Calculated properties

Compound & System & Method & Remark & Interatomic potential at 0.2 Å [eV] & Interatomic potential at 0.25 Å [eV] & Interatomic potential at 0.3 Å [eV] & Interatomic potential at 0.35 Å [eV] & Interatomic potential at 0.4 Å [eV] & Interatomic potential at 0.45 Å [eV] \\
\hline
free pair of neutral chlorine and krypton atoms & state: lowest found, energy reference: free atoms & scalar-relativistic r²SCAN & not checked against measurements & 11272.4 & 6906.5 & 4494.8 & 3095.0 & 2233.3 & 1643.3 \\